- KBiSSe (R3m), neutral selenium on the sulfur site (Se<sub>S</sub>), 28 atoms per supercell, pure elements as reference: HSE06 ΔE<sub>f</sub> 0.01 eV
- CaY<sub>8</sub> (I4/mmm), neutral yttrium vacancy defect (v<sub>Y</sub>) (next to 2 Ca and 10 Y), supercell size: 27 atoms, chemical potential limit: Y-rich: MACE-MPA-0 (machine-learned potential) ΔE<sub>f</sub> 1.41 eV